DFT results

## Sr₂LuFeO₆ (#225)
WC results
remark: not the ground state; doubtful: it includes the strain energy of another functional's geometry
formation energy from the elements: -2.53 eV atom⁻¹

## CuAu₂InSb₂ (#115)
r2SCAN-L results
formation energy from the elements: 0.06 eV atom⁻¹

## Mg₂SeI₂ (#164)
rev-vdW-DF2 results
formation energy from the elements: -1.34 eV atom⁻¹

## BaNiSi2 (R3m)
SevenNet-0 (machine-learned potential) results
formation energy from the elements: -0.50 eV atom⁻¹

## TiRh₇ (#225)
GGA-PBEsol results
formation energy from the elements: -0.34 eV atom⁻¹

## Zr₄GaSi (#97)
WC results
formation energy from the elements: -0.66 eV atom⁻¹

## La4Ga2N (I4/mmm)
DFT-LDA results
formation energy from the elements: -0.73 eV atom⁻¹

## Sr₃HgF₈ (#221)
DFT-LDA results
formation energy from the elements: -3.53 eV atom⁻¹

## Mo₄AlSiN₂ (#187)
r2SCAN+rVV10 results
remark: doubtful: it includes the strain energy of another functional's geometry
formation energy from the elements: -0.26 eV atom⁻¹

## ordered Al₀.₅In₀.₂₅Ga₀.₂₅As₀.₂₅Sb₀.₇₅ (#38)
DFT-LDA results
formation energy from the elements: -0.16 eV atom⁻¹

## ordered MoGe₀.₅Si₁.₅ (#123)
SCAN results
formation energy from the elements: -0.37 eV atom⁻¹

## Ru₂AuGa₄ (#139)
r2SCAN+SOC results
formation energy from the elements: -0.18 eV atom⁻¹

## LaYCu₂Ge₂ (#164)
vdW-DF2 results
formation energy from the elements: -0.64 eV atom⁻¹

## WRu₂Cu (#225)
RPA@r2SCAN results
formation energy from the elements: 0.10 eV atom⁻¹

## beta-ZrSi (Cmcm)
r²SCAN results
formation energy from the elements: -0.99 eV atom⁻¹
experiment: ZrSi (phase not stated): formation enthalpy = -149.5 kJ/mol

## PrAuSi (#186)
PET-OMat-S (machine-learned potential) results
remark: doubtful
formation energy from the elements: -0.82 eV atom⁻¹

## BeMgCd₂Se₄ (#111)
MACE-MPA-0 (machine-learned potential) results
formation energy from the elements: -0.78 eV atom⁻¹

## TiTaAgAl (#47)
r²SCAN results
formation energy from the elements: -0.06 eV atom⁻¹

## HgPb₃S₄ (#215)
r²SCAN results
formation energy from the elements: -0.36 eV atom⁻¹

## B7NAs6 (R3)
GGA-PBEsol results
formation energy from the elements: -0.03 eV atom⁻¹

## ordered Mg₀.₅Hg₀.₅Se (#31)
GGA-PBEsol results
formation energy from the elements: -0.66 eV atom⁻¹

## Ta₂Nb₂W₄B₃C (#8)
GGA-PBEsol results
formation energy from the elements: -0.32 eV atom⁻¹

## BaZnAgSnGe (#44)
PET-OMAD-S (machine-learned potential) results
formation energy from the elements: -0.40 eV atom⁻¹

## MgZrRhAl (#216)
HSE results
formation energy from the elements: -0.73 eV atom⁻¹

## TaAu₃ (#123)
HSE results
remark: doubtful: it includes the strain energy of another functional's geometry
formation energy from the elements: -0.05 eV atom⁻¹

## Na₄TlI₅ (#71)
HSE results
formation energy from the elements: -1.33 eV atom⁻¹

## majindeite (Mg₂Mo₃O₈)
vdW-DF-cx results
remark: doubtful: it includes the strain energy of another functional's geometry
formation energy from the elements: -2.35 eV atom⁻¹

## Pt₃Au (#123)
HSE results
formation energy from the elements: 0.04 eV atom⁻¹

## ordered MgGe₂Te₁.₅Se₁.₅ (#8)
GGA-PBEsol results
formation energy from the elements: -0.41 eV atom⁻¹

## LiGePSe (#160)
WC results
remark: doubtful: it includes the strain energy of another functional's geometry
formation energy from the elements: -0.43 eV atom⁻¹

## Ta₂V₃Mn (#166)
MACE-MPA-0 (machine-learned potential) results
formation energy from the elements: -0.23 eV atom⁻¹

## Nb₂SnSSe₅ (#156)
DFT-LDA results
formation energy from the elements: -0.71 eV atom⁻¹